PET-MAD (a learned potential) run on a (10-13) grain boundary in Ru with S for its tight atom, in a 2-fold cell finished: GB segregation energy E_seg per defect = -0.0522 eV, grain-boundary energy γGB = 0.604 J m⁻², excess volume = 0.402 Å
r²SCAN (VASP, relaxed, spin orbit: False) run on Sb for Si in the film (site 2, with 5 Ti, 2 Ge and 1 Si as neighbours) at a contact of amorphous Ti0.50(Si,Ge)0.50 on Si0.5Ge0.5, sample 22 finished: E_seg (bulk → site) = -0.899 eV, ΔSBH for electrons = -0.0155 eV, volume change on adding the dopant = 5.14 Å3
PET-MAD (a learned potential) run on Σ = 5 (310) boundary in tungsten containing carbon in interstitial void 3 finished: GB segregation energy E_seg per defect = -2.24 eV, excess volume = 0.600 Å
kinetic Monte Carlo on PET-MAD (a learned potential) run on oxygen on W(110), after 4 L of O2 at 200 K finished: θO = 0.67 ML
HSE06 (our DFT code, free layers: 2, k points: 12, layers: 4) run on O/Al(1 ML)/Au/Al(111) system subjected to +10.5% strain finished: adsorption energy of atomic oxygen at 1/4 monolayer coverage = -4.45 eV, incremental adsorption energy of O from 1/4 to 1/2 ML coverage = -4.81 eV, differential O adsorption energy from 1/2 to 1 ML = -5.44 eV, work function at 1/4 ML relative to the clean surface = -0.16 eV
LDA (CP2K, on a learned potential's structure) run on Σ27(115) grain boundary in Ir, second form, with its tight atom taken out finished: grain boundary specific resistivity = 0.6156 fΩ m²
r²SCAN run on Σ3(112) GB in Mo with a vacancy at its large-volume site, in a 2× supercell finished: GB segregation energy E_seg per defect = -0.483 eV, grain-boundary energy γGB = 2.35 J m⁻², excess volume = 0.498 Å, grain boundary specific resistivity = 0.8431 fΩ m²
PET-MAD (a learned potential) run on Σ19(116) grain boundary in Cu, second form, with C in hole 2 and C for its roomy atom finished: GB segregation energy E_seg per defect = 0.301 eV, grain-boundary energy γGB = 1.07 J m⁻², excess volume = 0.638 Å
r²SCAN (our DFT code, on a learned potential's structure, mesh ang: 32) run on Ru (10-13) GB structure 2 with vacancies V_Ru (loose site) + V_Ru (tight site) finished: GB segregation energy E_seg per defect = -0.899 eV, grain-boundary energy γGB = 3.95 J m⁻²
r²SCAN run on substitutional Se on Si site 8 of plane 5, with 4 Si nearest neighbors, in wide sample 1 of an amorphous Ti₀.₅₀Si₀.₅₀ contact to Si finished: volume change on adding the dopant = 1.80 Å3, remaining energy difference once the dopant is removed = 0.00049 eV, residual volume change after dopant removal (absolute value) = 0.26 Å3
PET-MAD (a learned potential) run on O/Pt(1 ML)/Au/Pt(111) system subjected to -0.5% strain finished: adsorption energy of atomic oxygen at 1/4 monolayer coverage = -1.93 eV, incremental adsorption energy of O from 1/4 to 1/2 ML coverage = -1.13 eV, differential O adsorption energy from 1/2 to 1 ML = 0.201 eV, ν(O–surface) at 1/4 ML coverage = 462 cm^-1
PET-MAD (a learned potential) run on S hop along Si²⁺-O-Si³⁺ at Si(111)/SiO₂ (interface model A, across site 12, ∠Si-O-Si = 135°) finished: site energy difference (final site minus initial site) = 0.208 eV, diffusion barrier = 0.865 eV